Computed values

r2SCAN predicts that a dilute Ga solute in ZrMn6Ge6 in P6/mmm (remark: it replaces Ge) has a ΔH_soln (at solute saturation) of 0.04 eV, a volume change of 0.5 Å³ per solute atom and a solute magnetic moment of 0.1 Bohr magnetons.